amorphous In-Ga-Zn-O (In:Ga:Zn = 2:1:1), O atom (of those within 4 Å) whose 1s level changes most at an O vacancy (charge 0) by r2SCAN with half a core hole (remark: such values missed their lab check; a learned potential made the glass; some sites may ionize in a larger cell; some sites include a lasting rearrangement of the glass) → centroid of the O K-edge absorption (over 528 to 548 eV, with 1 eV broadening, calibrated to ZnO's measured peak, mean over 16 sites) 538.60 eV, centroid of the O K-edge absorption (over 528 to 548 eV, with 1 eV broadening, calibrated to ZnO's measured peak, lowest of 16 sites) 537.92 eV, centroid of the O K-edge absorption (over 528 to 548 eV, with 1 eV broadening, calibrated to ZnO's measured peak, highest of 16 sites) 539.29 eV, scatter (1σ) of the centroid of the O K-edge absorption (over 16 sites) 0.35 eV, centroid of the O K-edge absorption (over 528 to 548 eV, with 1 eV broadening, calibrated to ZnO's measured peak, mean over the 3 sites where it's bonded to 2 In and 1 Ga) 538.91 eV, centroid of the O K-edge absorption (over 528 to 548 eV, with 1 eV broadening, calibrated to ZnO's measured peak, mean over the 4 sites where it's bonded to 2 In and 1 Zn) 538.46 eV
amorphous In-Ga-Zn oxide (In:Ga:Zn = 1:1:2), O atom (of those within 4 Å) whose 1s level changes most at an O vacancy (charge 0) by r2SCAN with a full core hole (remark: such values missed their lab check; a learned potential made the glass; some sites may ionize in a larger cell; some sites aren't minima in HSE06; some sites include a lasting rearrangement of the glass) → centroid of the O K-edge absorption (over 528 to 548 eV, with 1 eV broadening, calibrated to ZnO's measured peak, highest of 16 sites) 538.84 eV, scatter (1σ) of the centroid of the O K-edge absorption (over 16 sites) 0.21 eV, shift of the onset of the O K-edge absorption (relative to the same atom without the defect, mean over 16 sites) -0.12 eV, shift of the onset of the O K-edge absorption (relative to the same atom without the defect, lowest of 16 sites) -0.74 eV, shift of the onset of the O K-edge absorption (relative to the same atom without the defect, highest of 16 sites) 0.80 eV, scatter (1σ) of the shift of the onset of the O K-edge absorption (over 16 sites) 0.45 eV